Simulation summary

Crystal	Space group	Method	Remark	Result
lead hafnium selenide (PbHfSe3)	P-1	r2SCAN	doubtful: two programs disagree under PBEsol	cell volume per atom 29 Å³/atom
TaNbMo2	C2/m	HSE06	-	lowest zone-centre optic mode frequency (negative when imaginary) 148.8 1/cm
Ti2SnN	R3m	HSE06	-	cell volume per atom 14 Å³/atom
Cd2Hg2SeTe3	P3m1	r2SCAN	without LO-TO splitting	highest Γ-point phonon frequency 164 1/cm